Calculated properties

Q: What does r2SCAN+rVV10 give for the (103) surface of chalcopyrite MgSiAs2 (I-42d)?
A: The surface energy is 0.97 J/m^2.

Q: What does PBEsol give for the (11-23) face of hexagonal Ni₂In (P6₃/mmc) (no spin)?
A: The surface energy is 1.40 J/m^2.

Q: What does r²SCAN give for the (110) face of Ga₁₉Sn₅IrO₄₀ (Cm) (remark: may be polar)?
A: The surface energy is 1.43 J/m^2.

Task: estimate the r²SCAN result for the (0001) surface of Bi2Sc3Hf4N6 (P-3m1).
Answer: surface energy 0.07 J/m^2

Task: estimate the r²SCAN result for the (0001) face of Sr₃BeO₄ (R-3c).
Answer: surface energy 0.86 J/m^2

Task: estimate the r²SCAN result for the (10-1) face of K₄Cu₂Te₂S (P-1).
Answer: surface energy 0.22 J/m^2

Task: estimate the r²SCAN result for the (101) surface of Cu2Ga2SeS3 (C2).
Answer: surface energy 0.56 J/m^2

As measured, SiO2 (amorphous) has a mean surface energy of 0.26 J/m² (siloxane (Si-O-Si) surface).
Q: What does r²SCAN give for the (211) surface of keatite (SiO2) (P43212)?
A: The surface energy is 2.02 J/m^2.

Q: What does r²SCAN give for the (0001) face of Sr₂ScHf₂ON₄ (R3m)?
A: The surface energy is 0.93 J/m^2.

Task: estimate the r2SCAN+rVV10 result for the (102) surface of NaLiSnTe2 (Pnma).
Answer: surface energy 0.30 J/m^2

Q: What does PBEsol give for the (10-11) surface of BaPdPt2 (R-3m)?
A: The surface energy is 1.24 J/m^2.

Q: What does r²SCAN give for the (001) face of Fe₃CoCu₂ (Pmma)?
A: The surface energy is 1.78 J/m^2.

Task: estimate the r²SCAN result for the (110) face of ThWCoSi₂ (Cccm).
Answer: surface energy 1.83 J/m^2

Task: estimate the r²SCAN result for the (001) face of Ca₃ScAlSiS₈ (P2₁/m).
Answer: surface energy 0.66 J/m^2

Task: estimate the r²SCAN result for the (20-23) face of YThCu₆Be₄ (P6/mmm).
Answer: surface energy 1.74 J/m^2

Q: What does r²SCAN give for the (001) face of TlPO₃ (P-42₁c)?
A: The surface energy is 0.14 J/m^2.